Computed values

a-InZnO (In:Zn = 2:1), In atom (bonded to 4 O; 3.05 Å from the defect) at an O vacancy holding two H (charge +2; as one H on metal and a hydroxyl; the missing O was bonded to 4 In; nearest metals In at 1.9 Å, In at 2.0 Å, In at 2.4 Å, In at 2.6 Å and In at 3.3 Å) by HSE06 on r²SCAN geometries (remark: such values missed their lab check, which had only other elements; a learned potential made the glass; includes a lasting rearrangement of the glass) → QCC C_Q for In-115 -356 MHz
a-InZnO (In:Zn = 5:1), In atom (bonded to 6 O; 2.86 Å from the defect) at interstitial H (charge -1; as a hydroxyl; nearest metals In at 2.5 Å, In at 2.5 Å, In at 2.6 Å, In at 2.9 Å and In at 2.9 Å) by LAK on r²SCAN geometries (remark: such values missed their lab check, which had only other elements; a learned potential made the glass; the structure isn't a minimum in HSE06; it may ionize in a larger cell; metals trap two of the electrons, and in HSE06 such forms are almost never as stable as charge +1; includes a lasting rearrangement of the glass) → QCC C_Q for In-115 388 MHz
amorphous phase of In-Ga-Zn-O with 3:2:1 cation stoichiometry, In atom (bonded to 6 O; 3.47 Å from the defect) at interstitial H (charge -1; as H on metal; nearest metals In at 1.8 Å, In at 2.2 Å, Zn at 2.8 Å, In at 3.2 Å and Ga at 3.4 Å) by LAK on r²SCAN geometries (remark: such values missed their lab check, which had only other elements; a learned potential made the glass; usually not the lowest form at this charge) → QCC C_Q for In-115 249 MHz
a-InGaO (In:Ga = 2:1), In atom (bonded to 6 O at 2.13 to 2.37 Å), defect-free, melt-quenched sample 5 by HSE06 on r²SCAN geometries (remark: such values missed their lab check, which had only other elements; a learned potential made the glass) → QCC C_Q for In-115 231 MHz